Compound	Space group	System	Theory	Remark	Spin-up minus spin-down p occupation in the atom's PAW sphere [electrons]
monoclinic ZrO2	-	V_O–Cl_O, charge +2, spin 1/2, on the O site with 3 Zr at a mean 2.09 Å and the O site with 3 Zr at a mean 2.09 Å, about C1 symmetry, nucleus: O with 4 Zr at 2.09 to 2.27 Å, 2.09 Å from the atom with the most spin	HSE06 hybrid DFT	-	0.006
beta-Ga2O3	-	Be_Ga, charge 0, spin 1/2, on the Ga site with 4 O at a mean 1.84 Å, about Cs symmetry, nucleus: O with 1 Be at 1.98 Å and 2 Ga at 2.09 Å, with the most spin	HSE06 hybrid DFT	-	0.725
alpha-Al2O3	-	Zn_Al–Ga_Al, charge +1, spin 1, about C1 symmetry, nucleus: O with 2 Al at 1.85 to 1.94 Å, 1 Zn at 1.92 Å and 1 Ga at 2.08 Å, 2.86 Å from the atom with the most spin	HSE06 hybrid DFT	HSE06, which gave the structure, may spread the hole too far	0.177
ordered Hf0.5Zr0.5O2	Pc, No. 7	W_Hf–La_Hf, polar orthorhombic phase, Hf and Zr in alternate (001) planes, charge -2, spin 3/2, about C1 symmetry, nucleus: O with 1 W at 2.08 Å, 2 Zr at 2.10 to 2.14 Å and 1 La at 2.29 Å, 2.08 Å from the atom with the most spin	HSE06 hybrid DFT	-	0.013
polar orthorhombic HfO2	Pca21, No. 29	O_i–Zr_Hf, charge -1, spin 1/2, about C1 symmetry, nucleus: O with 3 Hf at 2.03 to 2.18 Å, 2.37 Å from the atom with the most spin	HSE06 hybrid DFT	this charge is never the stable one; the electron may be partly the host's own	0.014
AlN	-	Si_Al–Ge_Al, charge -1, spin 1/2, about Cs symmetry, nucleus: N with 3 Al at 1.83 to 1.87 Å and 1 Ge at 2.03 Å, 2.03 Å from the atom with the most spin, mean of 2 alike	HSE06 hybrid DFT	this charge is never the stable one	0.018